Bi2O2Te (bismuth oxytelluride) (I4/mmm) by r²SCAN with the gap of HSE06, with independent particles -> film k at 365 nm 2.23, film RI at 365 nm 3.77
CsHgIn6 (P4/mmm) by r²SCAN, with independent particles -> film k at 365 nm 3.19, film RI at 365 nm 1.59
SnHgAg2SeS3 (Cm) by r²SCAN with the gap of HSE06, with independent particles -> film k at 365 nm 0.74, film RI at 365 nm 2.65
Ga6Pt4Y (P-6m2) by r²SCAN, with independent particles -> film k at 365 nm 2.36, film RI at 365 nm 2.14
Tb7Se8 (Fm-3m) by r²SCAN, with independent particles -> film k at 365 nm 0.65, film RI at 365 nm 2.47
alpha-ZrSi (Pnma) by r²SCAN, with independent particles -> film k at 365 nm 2.44, film RI at 365 nm 2.92
Hf2CS MAX phase by r²SCAN, with independent particles -> film k at 365 nm 1.79, film RI at 365 nm 2.37
cubic boron monoarsenide by r²SCAN+rVV10 with the gap of HSE06, with independent particles -> film k at 365 nm 0.00, film RI at 365 nm 3.40
CsCl-type LaCd (Pm-3m) by r²SCAN, with independent particles -> film k at 365 nm 2.14, film RI at 365 nm 1.48
Sc5SbSe4 (R-3m) by r²SCAN, with independent particles -> film k at 365 nm 1.06, film RI at 365 nm 2.22
V3Ba2O9 (P21) by r²SCAN with the gap of HSE06, with independent particles -> film k at 365 nm 0.00, film RI at 365 nm 2.05
Ga9Ir3Sc2 (Cmcm) by r²SCAN, with independent particles -> film k at 365 nm 2.87, film RI at 365 nm 3.09
Y3SiO (Pnma) by r²SCAN, with independent particles -> film k at 365 nm 1.88, film RI at 365 nm 2.23
La5Si3N9 (Cmce) by r²SCAN with the gap of HSE06, with independent particles -> film k at 365 nm 0.13, film RI at 365 nm 3.12
CuCo4Ti3 (R-3m) by r²SCAN, with independent particles -> film k at 365 nm 3.69, film RI at 365 nm 3.27
Rh3Al2B2 (Cmmm) by r²SCAN, with independent particles -> film k at 365 nm 1.55, film RI at 365 nm 2.54
TiV15O24 (P1) by r²SCAN+U with the gap of HSE06, with independent particles -> film k at 365 nm 0.41, film RI at 365 nm 2.15
Zr4SiC3 (P63/mmc) by r²SCAN, with independent particles -> film k at 365 nm 2.18, film RI at 365 nm 2.65
Pt2K (Fd-3m) by r²SCAN, with independent particles -> film k at 365 nm 2.29, film RI at 365 nm 1.31
SrLaIr (Pnma) by r²SCAN, with independent particles -> film k at 365 nm 2.24, film RI at 365 nm 2.67
tetragonal dimanganese antimonide (P4/nmm) by r²SCAN, with independent particles -> film k at 365 nm 1.96, film RI at 365 nm 2.92
Hf6Fe16Si7 (Fm-3m) by r²SCAN, with independent particles -> film k at 365 nm 2.65, film RI at 365 nm 2.38
Zr4C3N (R-3m) by r²SCAN, with independent particles -> film k at 365 nm 1.76, film RI at 365 nm 2.89
Zr2Ru3Ga9 (Cmcm) by r²SCAN, with independent particles -> film k at 365 nm 2.53, film RI at 365 nm 3.12